trigonal Te, (0001) surface, 11.9-Å-thick slab by PBEsol → EA 5.03 eV [lab value: Te (P3121): electron affinity 4.6 eV]
GaAs, (110) surface, 12.2-Å-thick slab by revPBE+D3 → EA 3.69 eV [lab value: electron affinity 4.07 eV (single crystal, (110) face, photoelectric threshold minus gap)]
trigonal GaAl₂As₃ in P3m1, trigonal, (112̄0) surface, 8.0-Å-thick slab by HSE06@PBE → EA 3.93 eV
Bi2O2Te in I4/mmm, (101) surface, 7.6 Å film by PBE+D4 → EA 3.10 eV
tetragonal Li₄NH in I4₁/a, tetragonal, (001) surface, 9.8-Å-thick slab by rSCAN → EA 1.39 eV
α-cristobalite-like CO₂, (001) surface, 5.6-Å-thick slab by PBEsol → EA 3.65 eV
InGaSe2 in P3m1, sheet, 3 layers by LDA (remark: doubtful) → EA 4.91 eV
trigonal B₂NP in P3m1, trigonal, (112̄0) surface, 4.3-Å-thick slab by HSE06@PBE → EA 4.84 eV
AlAs, (10-10) film, about 14 Å thick by WC → EA 3.94 eV
tetragonal PbSnO₂ in P4mm, tetragonal, 2D sheet, 3 ML by LDA (remark: doubtful) → EA 5.51 eV
rhombohedral Sb₂Se₃ in R3̄m, rhombohedral, 2D sheet, 2 ML by PBE+D3(BJ) → EA 4.89 eV [lab value: Sb2Se3 (Pnma): electron affinity 4.15 eV]
Zr₈S₁₂TeSe₃, 2D sheet by HSE06 → EA 5.03 eV
CdZnSeTe in R3m, (11-20) surface, 4.3 Å film by PBE+D3 → EA 3.35 eV
InGaAlP3 in P3m1, (11-20) surface, 5.9 Å film by PBE+D3 → EA 4.91 eV
monoclinic Bi₅SbTe₉ in Cm, monoclinic, 2D sheet, 2 ML by r2SCAN+D3(BJ) (remark: doubtful) → EA 4.34 eV
Bi₃Sb₂AsSe₃Te₆, 2D sheet by revTPSS (remark: doubtful) → EA 4.82 eV
tetragonal ZrTiO₄ in I4̄m2, tetragonal, (100) surface, 7.8-Å-thick slab by PBEsol → EA 3.80 eV
Mg3ZnO4 in P4/mmm, (110) surface, 8.5 Å film by PBEsol → EA 2.40 eV
marcasite-type OsP₂ in Pnnm, orthorhombic, (010) surface, 14.7-Å-thick slab by HSE06 → EA 4.68 eV
trigonal InGaAlAs₃ in P3m1, trigonal, (112̄0) surface, 8.2-Å-thick slab by LAK → EA 3.83 eV
rhombohedral Tl₆TeO₆ in R3̄, rhombohedral, (0001) surface, 11.2-Å-thick slab by r2SCAN → EA 2.56 eV
ScAlO3 in C2/m, (001) surface, 19.2 Å film by PBEsol → EA 2.29 eV
3R-MoS₂, 2D sheet, 3 ML by LDA (remark: doubtful) → EA 4.65 eV [lab value: MoS2 (P63/mmc): electron affinity 4 eV]
LaSi2TaO8 in I-4m2, (100) surface, 3.4 Å film by r2SCAN → EA 4.72 eV
wurtzite MgO, (112̄0) surface, 9.9-Å-thick slab by HSE06@PBE → EA 2.26 eV [lab value: MgO (Fm-3m): electron affinity 1 eV]
3R-MoSSe in R3m, rhombohedral, 2D sheet, 2 ML by LDA (remark: doubtful) → EA 3.66 eV
orthorhombic Si₃C₂Ge in Imm2, orthorhombic, (100) surface, 9.4-Å-thick slab by LDA → EA 4.88 eV
trigonal Ge₅Si₂C in P3m1, trigonal, (112̄0) surface, 7.5-Å-thick slab by PBEsol → EA 4.50 eV
tetragonal Sc₂AlN₃ in I4/mmm, tetragonal, (001) surface, 6.5-Å-thick slab by PW91 → EA 2.26 eV
c-BAs, (110) surface, 13.5-Å-thick slab by LAK → EA 4.60 eV
rutile TiO₂, (100) surface, 11.5-Å-thick slab by PBEsol → EA 5.55 eV [lab value: TiO2 (rutile, P42/mnm): electron affinity 4 eV (single crystal, derived from Au barrier height, assuming effective mass 9 m0, Au Schottky barrier)]
rock salt MgS in Fm3̄m, cubic, (001) surface, 7.8-Å-thick slab by r2SCAN+rVV10 → EA 2.49 eV